1. amorphous InGaZnO4 generated with a cooling rate of 270 K/ps, O atom (neighbours Ga at 1.93 Å (which has 4 O), Ga at 2.00 Å (6 O), In at 2.23 Å (5 O), In at 2.55 Å (5 O); 2.48 Å from the defect) at an O vacancy (charge 0; the missing O was bonded to 1 In, 1 Ga and 2 Zn; nearest metals Zn at 1.8 Å, Ga at 1.9 Å, In at 2.0 Å, Zn at 2.5 Å and Zn at 3.7 Å): HSE06 ΔSCF on r²SCAN geometries (remark: not checked against measurements; a learned potential made the glass) O 1s XPS binding energy shift vs. the mean over O atoms in the defect-free film -0.53 eV
2. low quartz (silica), pair made of the silicon vacancy and a tin-for-silicon substitution, charge 0, atom: O with 2 O at 1.44 to 1.48 Å, part of the defect: r²SCAN ΔSCF (remark: such values missed their lab check; less sure, as charge may have moved towards the hole) O 1s core-level shift relative to the perfect crystal 3.68 eV, final-state term of the O 1s CLS (referenced to the defect-free bulk) -1.32 eV